Q: What does r2SCAN give for SrNbO2 (space group P-1)?
A: The E_form is -2.61 eV atom⁻¹.

Q: What does r2SCAN+rVV10 give for niobium monoselenide (space group C2/m)?
A: The E_form is -0.87 eV atom⁻¹.

Q: What does r2SCAN give for LiMnTe2 (space group I-42d)?
A: The E_form is -0.61 eV atom⁻¹.

Q: What does r2SCAN give for TaWOs4Al2 (space group P4/mmm)?
A: The E_form is -0.42 eV atom⁻¹.

Task: estimate the r2SCAN+rVV10 result for GeAs2Se5 (space group R-3m) (ISPIN = 1).
Answer: E_form -0.12 eV atom⁻¹

Task: estimate the r2SCAN result for ThMn2Al3 (space group P6/mmm).
Answer: E_form -0.41 eV atom⁻¹

Task: estimate the r2SCAN result for PdRu2O4 (space group P-1).
Answer: E_form -0.73 eV atom⁻¹

Task: estimate the r2SCAN result for BaAuGaSe3 (space group Pccn).
Answer: E_form -1.14 eV atom⁻¹

Task: estimate the r2SCAN result for AlB3C3 (space group Pnma).
Answer: E_form -0.02 eV atom⁻¹

Q: What does r2SCAN give for Ti3N3Te (space group P4/mmm) (no spin)?
A: The E_form is -1.58 eV atom⁻¹.

Q: What does r2SCAN give for LiSr3Ni2N3 (space group Cccm)?
A: The E_form is -0.63 eV atom⁻¹.

Task: estimate the r2SCAN+U+rVV10 result for SnVO2 (space group P-3).
Answer: E_form -1.86 eV atom⁻¹

Task: estimate the r2SCAN result for Hf8N7 (space group P-3m1).
Answer: E_form -1.74 eV atom⁻¹

Task: estimate the r2SCAN+rVV10 result for In2Sn2O5 (space group P-3m1).
Answer: E_form -1.42 eV atom⁻¹

Task: estimate the r2SCAN result for Ta2Ir5Si (space group Cmc21) (no spin).
Answer: E_form -0.55 eV atom⁻¹

Q: What does r2SCAN+U+rVV10 give for TaVI6 (space group P42/m)?
A: The E_form is -0.57 eV atom⁻¹.

Q: What does r2SCAN give for NiPd3Cu2 (space group P-3m1)?
A: The E_form is -0.07 eV atom⁻¹.

In experiments on LiReO4 (phase not stated), the formation enthalpy is -253.4 kcal/mol (298 K).
Q: What does r2SCAN give for LiReO4 (space group P42/mnm)?
A: The E_form is -1.98 eV atom⁻¹.

Task: estimate the r2SCAN result for Ba2ReO3N (space group Cmcm).
Answer: E_form -2.17 eV atom⁻¹

Task: estimate the r2SCAN result for Eu3Dy2Si3 (space group I4/mcm).
Answer: E_form -0.65 eV atom⁻¹

Task: estimate the r2SCAN result for Zn2ZrGeN4 (space group P21/c).
Answer: E_form -0.60 eV atom⁻¹

Task: estimate the r2SCAN result for TiCrB4 (space group R-3m).
Answer: E_form -0.70 eV atom⁻¹

Q: What does r2SCAN+rVV10 give for Cu2Pd3Te4 (space group P1)?
A: The E_form is -0.17 eV atom⁻¹.

Q: What does r2SCAN give for NaSnN (space group P63mc)?
A: The E_form is -0.18 eV atom⁻¹.

Q: What does r2SCAN+U give for Mg5VO6 (space group P-3m1)?
A: The E_form is -2.90 eV atom⁻¹.

Task: estimate the r2SCAN+rVV10 result for BiSeO2 (space group P-1).
Answer: E_form -1.04 eV atom⁻¹

Task: estimate the r2SCAN+U result for Ag7Mg7Fe3AlO3F27 (space group P3).
Answer: E_form -2.73 eV atom⁻¹

Q: What does r2SCAN+rVV10 give for BiMoSbSe5 (space group P21/c)?
A: The E_form is -0.46 eV atom⁻¹.

Task: estimate the r2SCAN result for Cu3ScO3 (space group I4132).
Answer: E_form -1.50 eV atom⁻¹

Q: What does r2SCAN give for Ga6Se (space group R-3m)?
A: The E_form is -0.14 eV atom⁻¹.

Task: estimate the r2SCAN result for ordered Ba0.4Sr0.6O (space group R-3m).
Answer: E_form -2.88 eV atom⁻¹

Q: What does r2SCAN give for Mg2Ga2O3 (space group P63/mmc)?
A: The E_form is -1.94 eV atom⁻¹.